Calculated properties

At the RPBE on r2SCAN geometries level, Ge interstitial in a-Zr41Si11N48 (relaxed from the largest voids, site-averaged) (remark: the same calculation in r2SCAN missed its lab check; a learned potential made the glass; single hops understate the barrier to diffusion) shows a minimum migration energy for one hop of 1.04 eV.

At the r²SCAN level, a free-standing 1.13 nm thick (112) film of niobium arsenide (NbAs) (I4_1md, no. 109) (asymmetric slab of 10 atomic layers, ordered N adlayer (3.2 atoms/nm²) on the Nb-terminated top surface) (remark: magnetic here, unlike the bulk, perhaps spuriously; functionals differ widely on its moments) shows a highest atom-resolved magnetic moment of 0.67 Bohr magnetons, a lowest site magnetic moment (largest moment taken as positive) of -0.15 Bohr magnetons and a net magnetic moment per 21-atom cell (sum of atomic moments) of 0.92 Bohr magnetons.

According to r2SCAN ΔSCF on r2SCAN+rVV10 geometries, an N atom (in C6H18N3Sn; bonded to 2 C and Sn, and to Ta of the surface; one of 2 alike) of reacted Sn(NMe2)4 (split into C6H18N3Sn (on Ta) and C2H6N (on Ta)) on bare cubic TaN(100), distorted (coverage 0.65 per nm²) (remark: its lab check passed, but had no case like this; the thin slab distorts; the surface is metastable, as it has a lower form; the slab is probably too thin, so it may be 0.4 eV off; other products may be lower) has an E_B(N 1s) (E_F = 0, calibrated to one experimental line) of 399.21 eV, a nitrogen 1s core-electron binding energy shift (ΔCEBE) from the same level in the substrate of 0.79 eV, a N 1s CLS in the initial-state approximation, relative to the substrate peak of -0.31 eV and a core-hole screening contribution to the N 1s BE shift relative to the substrate signal of 1.10 eV.

At the rev-vdW-DF2 level, the band of the Mo-O stretch of O bonded to Mo and Pt (one mode per cell) at the reacting site after the step MoO2Cl2 → MoO2Cl* + Cl* on clean (111) surface of platinum (1.1 nm² supercell) (remark: not checked against measurements; the product may have lower forms) shows an infrared intensity I_⊥ (per cell, field perpendicular to the surface plane) of 0.5 km/mol.

At the PBEsol at r2SCAN's lattice level, a fluorine-on-oxygen substitution complexed with the hydrogen interstitial (F_O–H_i) in alpha-tin monoxide (charge 0, C2 but nearly C2v symmetry, local vibrational mode: the 2nd highest of 3) shows an ω_harm of 707 cm-1.

According to ωB97X-D3(BJ), the transition state of the gas-phase abstraction Ru(CH2CHCHCH2)(PhEt) + F → Ru(cyclo[C(CHCH3)CHCHCHCHCH])(CH2CHCHCH2) + HF (doublet path; PhEt: ethylbenzene) has an unsigned imaginary frequency ν_i of 1285 cm-1, a Ru–F distance for the extra bond between the two reactants of 2.72 Å, a MBO of the extra Ru–F bond between the two reactants of 0.18, a Hirshfeld fragment charge (first reactant) of 0.35 e and a total spin population on the atoms of the first reactant of 0.93.

At the r2SCAN+rVV10 level, the band of the wag of NH2 bonded to Si (4 modes per cell) at the reacting site before the step N-H* + HfCl4 → N-HfCl3* + HCl on (NH2 + H)/Si(100)-(2×1) with one pair on every dimer and all pairs oriented alike along the row (1.2 nm² supercell) (remark: not checked against measurements) shows an infrared intensity I_⊥ (per cell, field perpendicular to the surface plane) of 200 km/mol.

At the transition-state theory with Eckart tunneling on CCSD(T)//ωB97X-D3(BJ) level, the ligand-exchange pathway from SiF4 + AlI3 to SiF3I + AlFI2 in the gas phase (remark: not checked against measurements; its basis overbinds saddles with such heavy atoms, so the barrier is probably too low) shows a log10(k_∞/cm³ molecule⁻¹ s⁻¹) at 100 °C of -22.3, a log10(k_∞/cm³ molecule⁻¹ s⁻¹) at 200 °C of -20.6, a log10(k_∞/cm³ molecule⁻¹ s⁻¹) at 300 °C of -19.5 and a log10(k_∞/cm³ molecule⁻¹ s⁻¹) at 400 °C of -18.7.

At the ωB97M-V//ωB97X-D3(BJ) level, the gas-phase dissociation LaEt3⁻ → LaEt2 + C2H5⁻ (remark: not checked against measurements) shows a dissociation energy D_0 of 3.13 eV.

According to HSE06, a rhodium-on-aluminum substitution (RhAl) in GaAl3P4 (P-43m, no. 215) (ordered phase of the alloy) (remark: a charge may not be stable) has a highest stable defect charge state of 2 e and a lowest thermodynamically stable charge state of -2 e.

According to r2SCAN+rVV10, iPrOH adsorbed on fluorinated bixbyite In2O3(111), with 3.4 bridging F per nm² (molecular adsorption, coverage 0.56 nm⁻²) (remark: not checked against measurements) has a binding energy to the surface (negative if bound) of -1.48 eV.

According to r2SCAN+rVV10, the band of the umbrella of CH3 bonded to Al (the higher in wavenumber of 2 such; one mode per cell) at the reacting site before the step AlMe2* → AlMe* + Me* (earlier: AlMe3 monomer dissociates at its bond to Me) on amorphous InGaZnO4 with no adsorbates (1.2 nm² supercell) (remark: such values missed their lab check in r2SCAN+rVV10; one small patch, and a learned potential made the glass) has a harmonic vibrational wavenumber ν̃ of 1211 cm-1 and an ω_harm (D in place of H) of 952 cm-1.